DFT results

[r²SCAN] tetragonal LaGe2TaO8 (I-4): reciprocal of the direction-averaged inverse hole effective mass = 1.401 mₑ
[PBEsol] monoclinic SiSn (Cm), at a pressure of 3 GPa: frequency of the lowest Γ-point optical mode (negative values denote imaginary frequencies) = 28.66 cm^-1